Simulation summary

1. [Ta(C<sub>2</sub>H<sub>3</sub>O<sub>2</sub>)(OH)<sub>4</sub>(H<sub>2</sub>O)] species in an aqueous medium, octahedral, singlet, ligand bound by 1 carboxyl O; ligand, in any protonation state: acetate: B3LYP-D4/C-PCM with 12 explicit outer waters average distance from tantalum to the coordinated carboxyl oxygen 2.161 Å, average tantalum–hydroxide bond distance 1.925 Å, mean tantalum–oxygen distance for inner-sphere water ligands 2.293 Å, hydrogen-bond number N<sub>HB</sub> (donor: solute, acceptor: outer waters) 5, n<sub>HB</sub> accepted from outer-shell waters 4